Computed values

compound; system; functional; remark; Bader net atomic charge of the reacting Cu at the saddle point [e]; Bader net atomic charge of the reacting C at the saddle point [e]; Bader net atomic charge of the reacting H at the saddle point [e]
clean (100) facet of Cu; "reaction Ru(EtCp)2 → C14H17Ru* + H* (by C-H scission; Ru(EtCp)2 = bis(ethylcyclopentadienyl)ruthenium) at a full inhibitor layer of butanethiol (bound by BuSH → C4H9S* + ½ H2; 5.9 per nm²), less one molecule per cell,, A = 1.01 nm² per cell"; r2SCAN+rVV10; the reference layer relaxed to a lower form; 0.36; -0.17; -0.08